| crystal | symmetry | theory | bulk modulus [GPa] |
|---|---|---|---|
| TaNi2 | I4/mmm | r2SCAN | 235 |
| MnBO3 | C2/c | r2SCAN | 159 |
| huntite-type NdGa3(BO3)4 | - | r2SCAN | 192 |
| MgOsO4 | Cmmm | r2SCAN | 168 |
| Cu2CdSnTeSe3 | Cm | r2SCAN | 57 |
| Sr5Bi3O | I4/mcm | r2SCAN | 33 |
| Ca4GeN4 | P-1 | r2SCAN | 97 |
| Sr4GaSn3 | Pmm2 | r2SCAN | 36 |
| Na2Sr2Ag15 | R-3m | PBEsol | 75 |
| InMoO3 | P-1 | r2SCAN+U | 135 |
| RbAg3In2 | Cmcm | r2SCAN | 40 |
| Zr3AlO | Cmcm | r2SCAN | 147 |
| BaY2Si2O7F2 | P-1 | r2SCAN | 94 |
| Ba6Bi3O | Cmc21 | r2SCAN+rVV10 | 23 |
| Cr3MnAl2 | P4mm | r2SCAN | 93 |
| Sr3Ta2O8 | C2/c | r2SCAN | 95 |